WC-type molybdenum phosphide / rSCAN / formation energy -0.74 eV/atom
H2PbFe2As2O10 (C2/m) / LDA (remark: doubtful) / formation energy -1.40 eV/atom
Ti3NbC2Si2 (Pmm2) / PBEsol / formation energy -0.32 eV/atom
SnHfTe2Se2 (C2) / PBE / formation energy -0.45 eV/atom
Sn5Ge3 (P-43m) / r²SCAN / formation energy 0.04 eV/atom
Al2YLaO6 (I-42m) / r²SCAN / formation energy -3.66 eV/atom
zirconium diselenide (ZrSe2) (Fm-3m) / LAK (remark: doubtful: it includes the strain energy of another functional's geometry) / formation energy -1.10 eV/atom
Pb3BPO3 (P63/mmc) / optB86b-vdW (remark: doubtful: it includes the strain energy of another functional's geometry) / formation energy -1.25 eV/atom
HfTiGeSi3 (C2) / PET-OMat-S (machine-learned potential) / formation energy -0.45 eV/atom
Mo4SSe6Te (Pm) / LDA (remark: doubtful: it includes the strain energy of another functional's geometry) / formation energy -0.71 eV/atom
magnesium silicon phosphide (MgSiP2) (R-3m) / PBEsol / formation energy -0.27 eV/atom
FeGdGe2O7 (Cmme) / PBE+U / formation energy -2.43 eV/atom